First-principles data

| compound | system | method | Bader charge of As (one atom 1.4 Å from the defect's centre) [e] | Bader charge of As (mean over 2 atoms 2.9 Å from the defect's centre) [e] | Bader charge of As (mean over 2 atoms 3.3 Å from the defect's centre) [e] | Bader charge of Ga (one atom 3.4 Å from the defect's centre) [e] | Bader charge of As (one atom 3.9 Å from the defect's centre) [e] | Bader charge of Ga (mean over 2 atoms 4.4 Å from the defect's centre) [e] |
|---|---|---|---|---|---|---|---|---|
| cubic GaAs | substitutional tin on the gallium site neighboring substitutional boron on the gallium site (Sn_Ga–B_Ga), charge state +1 | r²SCAN | -0.53 | -0.53 | -0.66 | 0.66 | -0.53 | 0.66 |